Relaxed structures from a DFT study of one NO molecule in amorphous SiBCN with 8% H (modelled as Si28B24N54C8H10)

They can include metastable forms, forms that only their symmetry keeps from distorting, and reference structures, such as a clean host or a free molecule. Many lattices were held, and may come from another functional. Learned potentials proposed many of the starting structures, and made any amorphous part.

A cell of the film with one added NO (24 B, 8 C, 10 H, 55 N, 1 O and 28 Si atoms, net moment 1 μB), relaxed in r2SCAN+rVV10:
126
Lattice="10.9703 0.2068 0.0665 0.2069 11.0566 -0.1775 0.0675 -0.1808 11.4606" pbc="T T T"
Si 3.738 2.147 0.006
B 9.992 6.787 -0.044
H 2.229 0.42 0.075
B 4.808 7.315 0.085
Si 7.474 7.035 0.225
H 7.697 10.57 0.456
N 8.966 4.265 0.553
N 1.978 6.046 0.615
N 6.881 2.059 0.819
Si 3.362 5.007 0.819
N 4.839 5.981 0.861
B 10.238 4.789 1.098
N 10.473 6.235 1.237
Si 7.924 3.249 1.363
N 0.109 3.502 1.512
B 6.082 5.572 1.62
B 0.887 6.051 1.601
N 4.136 2.101 1.682
C 7.25 6.525 1.949
B 1.417 3.313 2.01
Si 5.744 2.324 2.067
N 6.364 4.068 2.143
N 2.779 4.207 2.254
N 8.904 2.529 2.602
H 1.518 1.244 2.729
N 1.869 2.186 2.654
B 10.105 3.373 2.678
B 3.262 2.725 2.803
H 4.317 9.847 2.773
N 1.195 5.813 3.036
H 6.663 4.32 3.127
B 2.593 5.39 3.208
N 4.493 10.68 3.336
C 6.221 1.435 3.616
B 5.943 11.001 3.555
N 10.211 4.316 3.717
Si 7.243 6.72 3.801
Si 8.07 1.722 3.918
B 0.513 4.873 3.926
N 5.544 7.369 4.013
N 3.749 2.979 4.222
N 3.536 5.653 4.292
N 1.008 9.12 4.421
N 6.645 10.026 4.365
N 8.642 0.186 4.466
N 7.33 5.083 4.474
B 4.722 6.364 4.708
B 3.981 10.592 4.705
Si 8.896 4.4 4.794
Si 4.944 2.028 4.922
H 9.53 0.301 4.957
Si 5.524 8.791 4.957
B 7.924 10.389 5.01
N 1.3 4.331 5.062
N 8.288 2.823 5.228
Si 3.012 4.193 5.247
N 8.18 7.326 5.272
N 3.787 9.278 5.283
H 8.425 8.306 5.382
O 0.478 8.703 5.375
N 4.03 0.713 5.719
N 9.851 5.376 5.898
Si 6.461 4.753 5.974
N 5.306 6.026 6.043
C 5.833 3.002 6.178
B 7.296 2.451 6.272
Si 0.205 4.253 6.374
N 8.252 9.946 6.355
Si 8.801 6.41 6.735
H 9.124 10.338 6.709
C 5.747 8.592 6.768
N 10.425 3.003 6.978
N 3.321 4.093 6.978
B 5.642 7.058 7.042
Si 3.931 9.084 7.031
B 3.667 0.701 7.1
C 7.688 4.941 7.402
N 7.868 1.937 7.467
Si 4.684 3.16 7.62
Si 7.038 9.614 7.567
H 0.603 0.98 7.717
Si 8.852 3.345 7.705
N 3.296 10.632 7.677
C 0.952 4.705 8.012
B 2.511 4.763 8.038
N 4.051 1.638 8.117
N 9.647 7.131 8.12
N 3.429 7.912 8.196
N 6.324 0.126 8.291
N 5.547 6.542 8.415
B 7.232 1.25 8.536
Si 0.159 2.931 8.507
N 0.904 1.333 8.634
B 4.129 6.641 8.606
Si 6.575 5.243 8.909
Si 10.988 6.3 8.938
N 7.554 8.867 9.049
Si 4.842 0.374 9.152
C 5.43 3.79 9.2
Si 2.022 0.222 9.322
N 9.547 3.421 9.274
C 3.263 5.471 9.279
Si 9.093 8.255 9.418
N 10.399 9.418 9.426
H 10.183 10.405 9.533
B 0.781 8.778 9.579
N 1.009 7.322 9.681
Si 3.481 8.84 9.706
N 1.922 9.671 9.727
N 4.865 9.861 9.758
N 7.302 1.803 9.874
B 6.046 2.525 9.873
B 4.1 4.285 9.88
N 7.516 5.496 10.327
Si 8.995 4.583 10.393
N 10.343 5.635 10.358
Si 6.402 9.266 10.364
N 5.193 1.467 10.538
Si 2.315 6.542 10.511
N 2.574 0.928 10.833
N 3.626 7.648 10.928
B 6.726 0.996 11.106
N 3.563 3.625 11.067
N 9.046 7.624 11.116
N 7.052 10.593 11.22
N 6.131 7.806 11.255

A cell of the film with one added NO (24 B, 8 C, 10 H, 55 N, 1 O and 28 Si atoms, net moment 1 μB), relaxed in r2SCAN+rVV10:
126
Lattice="10.9703 0.2068 0.0665 0.2069 11.0566 -0.1775 0.0675 -0.1808 11.4606" pbc="T T T"
Si 3.742 2.144 0.039
B 9.996 6.786 -0.011
H 2.235 0.415 0.108
B 4.813 7.312 0.118
Si 7.478 7.032 0.258
H 7.707 10.568 0.483
N 8.971 4.263 0.586
N 1.983 6.044 0.649
N 6.885 2.057 0.851
Si 3.366 5.004 0.851
N 4.844 5.978 0.894
B 10.242 4.787 1.131
N 10.477 6.232 1.27
Si 7.928 3.246 1.395
N 0.113 3.5 1.544
B 0.891 6.05 1.634
N 4.14 2.098 1.714
B 6.086 5.569 1.654
B 1.421 3.31 2.041
C 7.255 6.522 1.983
Si 5.748 2.321 2.099
N 6.369 4.065 2.175
N 2.783 4.203 2.287
O 0.7 9.083 2.393
N 8.909 2.525 2.632
H 1.527 1.236 2.742
N 1.872 2.181 2.683
B 10.11 3.37 2.71
B 3.266 2.72 2.835
H 4.32 9.845 2.804
N 1.2 5.812 3.07
H 6.668 4.317 3.16
B 2.598 5.386 3.241
N 4.494 10.678 3.366
N 0.25 9.135 3.468
C 6.223 1.431 3.648
B 5.944 10.997 3.585
N 10.216 4.312 3.749
Si 7.248 6.717 3.835
Si 8.073 1.718 3.948
B 0.518 4.87 3.958
N 5.548 7.364 4.046
N 3.752 2.974 4.254
N 3.541 5.648 4.324
N 6.646 10.019 4.392
N 8.643 0.176 4.483
N 7.335 5.079 4.508
B 4.727 6.359 4.741
B 3.984 10.587 4.737
Si 8.901 4.395 4.827
H 9.539 0.275 4.962
Si 4.948 2.024 4.955
Si 5.523 8.787 4.989
B 7.924 10.382 5.035
N 1.304 4.327 5.094
N 8.293 2.817 5.259
Si 3.016 4.188 5.28
N 8.184 7.322 5.307
N 3.789 9.274 5.313
H 8.447 8.299 5.407
N 4.034 0.71 5.751
N 9.856 5.373 5.931
Si 6.465 4.749 6.007
N 5.31 6.021 6.076
C 5.838 2.997 6.21
B 7.301 2.446 6.304
Si 0.209 4.249 6.407
N 8.253 9.95 6.383
H 9.113 10.366 6.738
Si 8.805 6.406 6.768
C 5.751 8.588 6.799
N 10.429 3 7.012
N 3.325 4.09 7.01
B 3.671 0.698 7.133
B 5.647 7.055 7.074
Si 3.932 9.08 7.059
C 7.693 4.937 7.435
N 7.873 1.933 7.5
Si 7.04 9.611 7.596
H 0.611 0.981 7.749
Si 4.689 3.156 7.652
Si 8.856 3.341 7.739
N 3.303 10.629 7.71
C 0.957 4.702 8.045
N 4.056 1.635 8.15
B 2.516 4.76 8.071
N 9.653 7.13 8.15
N 3.435 7.909 8.229
N 6.327 0.123 8.323
N 5.552 6.538 8.448
Si 0.163 2.928 8.541
B 7.235 1.247 8.569
B 4.134 6.639 8.639
N 0.909 1.331 8.667
Si 6.579 5.24 8.942
Si 10.993 6.298 8.971
N 7.559 8.865 9.08
Si 4.845 0.37 9.183
C 5.434 3.787 9.232
N 9.552 3.418 9.309
C 3.267 5.469 9.312
Si 2.028 0.219 9.355
Si 9.098 8.254 9.45
N 10.403 9.416 9.461
B 0.786 8.776 9.614
H 10.188 10.404 9.569
N 1.013 7.319 9.715
Si 3.486 8.837 9.738
N 1.927 9.669 9.761
N 4.869 9.858 9.792
N 7.306 1.8 9.906
B 6.05 2.521 9.905
B 4.104 4.282 9.913
Si 9 4.581 10.426
N 7.521 5.494 10.36
N 10.347 5.633 10.391
Si 6.406 9.264 10.396
Si 2.32 6.54 10.544
N 5.197 1.463 10.57
N 2.578 0.925 10.866
N 3.631 7.645 10.962
B 6.729 0.994 11.138
N 3.567 3.621 11.1
N 9.051 7.623 11.149
N 6.136 7.803 11.287
N 7.057 10.59 11.252
